Calculated properties

Within r²SCAN, tetragonal Al3 Fe1 Pd12 (space group P4/mmm, No. 123) is found to have a states at the Fermi level of 0.72 per eV per atom.

Within r²SCAN, orthorhombic C1 La1 Mn2 Si1 (space group Cmcm, No. 63) is found to have a states at the Fermi level of 0.40 per eV per atom.

tetragonal As5 Sr8 Te1 (space group I-4, No. 82) was studied in r2SCAN+rVV10, where its states at the Fermi level equals 0.56 per eV per atom.

Within r²SCAN, triclinic Hf3 Mn8 Ta1 (space group P1, No. 1) is found to have a states at the Fermi level of 0.70 per eV per atom.

Within r²SCAN, AlB2-type UB2 is found to have a states at the Fermi level of 0.66 per eV per atom.

Within r²SCAN, tetragonal Cs3 Cu1 F7 (space group P4/mbm, No. 127) is found to have a states at the Fermi level of 0.53 per eV per atom.

monoclinic S1 Sc4 Se2 Si1 (space group P2/m, No. 10) was studied in r²SCAN, where its states at the Fermi level equals 0.38 per eV per atom.

hexagonal C2 Mg1 Sc4 Sn1 (space group P-6m2, No. 187) was studied in r²SCAN, where its states at the Fermi level equals 0.37 per eV per atom.

Within r²SCAN, cubic Ir7 Rh1 (space group Fm-3m, No. 225) is found to have a states at the Fermi level of 0.92 per eV per atom.

rhombohedral Ag5 Zn1 (space group R32, No. 155) was studied in r²SCAN, where its states at the Fermi level equals 0.27 per eV per atom.

Within r²SCAN, hexagonal B4 V1 Y1 (space group P6/mmm, No. 191) is found to have a states at the Fermi level of 0.21 per eV per atom.

Within r2SCAN+rVV10, trigonal Ca1 Ni3 Sr1 (space group P3m1, No. 156) is found to have a states at the Fermi level of 0.66 per eV per atom.

Within r²SCAN, Ce3NiPt2InSn2 (space group Amm2) is found to have a states at the Fermi level of 0.81 per eV per atom.

Within r²SCAN, orthorhombic In6 La1 Sr1 (space group Pmm2, No. 25) is found to have a states at the Fermi level of 0.41 per eV per atom.

orthorhombic Ag2 Sc3 Y1 (space group Pmc21, No. 26) was studied in r²SCAN, where its states at the Fermi level equals 0.71 per eV per atom.

YMg3Pd2 (space group Immm) was studied in r²SCAN, where its states at the Fermi level equals 0.46 per eV per atom.